Computed values

RbPd(SO4)2 (P-1, #2) by r²SCAN => conduction-band effective mass 4.50 m_0
Y-Ru-Sn compound Y3Ru2Sn (P4/mmm, #123) by r²SCAN => mean Y Bader volume 15.3 Å3, mean Ru Bader volume 26.6 Å3, mean Sn Bader volume 32.1 Å3
Rb2CrBr4Cl2 (Cmme, #67) by r2SCAN+U+rVV10 => absolute value of eQV_zz/h at the chlorine nucleus 22.5 MHz, Cl NQR frequency ν_NQR (highest line) 11.2 MHz
V4Cr2Ga3N3 (vanadium chromium gallium nitride) (C2/c, #15) by r²SCAN => V_zz(Cr) -0.92 ×10²¹ V/m², chromium electric field gradient (EFG) asymmetry parameter 0.47, absolute value of eQV_zz/h at the chromium nucleus 3.34 MHz, Cr NQR frequency ν_NQR (highest line) 1.73 MHz
Li-In compound Li5In4 (P-3m1, #164) by r²SCAN => unscreened Drude plasma energy 4.53 eV, energy of the lowest plasmon mode 11.45 eV, solar absorptance α_s (opaque) 44 %, T_vis of a 10 nm film 15 %, width of the hyperbolic frequency range 0.00 eV, average imaginary part of the interband relative permittivity (800–2500 nm) 14
RaNp(PO4)2 (C2/c) by r2SCAN+U => nearest-neighbour P–O distance 1.53 angstrom, nearest-neighbour Np–O distance 2.30 angstrom, nearest-neighbour Ra–O distance 2.82 angstrom
NiIrPt (P4mm) by r²SCAN => bulk modulus 267 GPa
K2TlNpSe4 (potassium thallium neptunium selenide) (P2/m, #10) by r2SCAN+rVV10 => average volume per atom 29.7 Å³ per atom